| Formula | Symmetry | Case | Method | Remark | Result |
|---|---|---|---|---|---|
| WOF3(AsH3)⁻ + F dissociation channel of electron attachment to an isolated WOF4(AsH3) molecule | - | - | ωB97M-V//ωB97X-D3(BJ) | not checked against measurements; a ground state's spin is unsure | thermochemical reaction threshold ΔE(0 K) 3.76 eV |
| Al3Ni5 | Cmmm, #65 | vacancy on the Ni sublattice, 4e Ni sublattice, a axis shorter than b axis | PBEsol + defect scattering theory | not checked against measurements | direction-averaged residual resistivity per atomic percent in the dilute limit 13.9 μΩ cm per at.% |
| wurtzite AlN | P63mc | Ca on Al's site, charge -1, no free-carrier scattering, 1e20 defects/cm³ | PBEsol (partly with r2SCAN force constants) + T-matrix and Boltzmann transport | the same calculation in r2SCAN missed its lab check on dopants that give free carriers; the defect's scattering is probably a little low | average phonon-defect scattering rate at 2 THz due to force-constant changes only 0.80 ns⁻¹; average phonon-defect scattering rate at 3 THz due to force-constant changes only 5.6 ns⁻¹; average phonon-defect scattering rate at 4 THz due to force-constant changes only 39 ns⁻¹; average phonon-defect scattering rate at 6 THz due to force-constant changes only 160 ns⁻¹; average phonon-defect scattering rate at 8 THz due to force-constant changes only 81 ns⁻¹; average phonon-defect scattering rate at 12 THz due to force-constant changes only 33 ns⁻¹ |
| low-density a-InGaZnO4 (ρ = 5.24 g/cm³) | - | Ga atom (bonded to 4 O; 2.62 Å from the defect) at interstitial H (charge -1; as a hydroxyl; nearest metals Zn at 2.4 Å, Zn at 2.4 Å, Ga at 2.6 Å, In at 2.9 Å and In at 3.5 Å) | HSE06 on r2SCAN geometries | such values missed their lab check; a learned potential made the glass; it may ionize in a larger cell; metals trap two of the electrons, and in HSE06 such forms are almost never as stable as charge +1 | ⁷¹Ga NMR quadrupolar coupling parameter C_Q 11.6 MHz |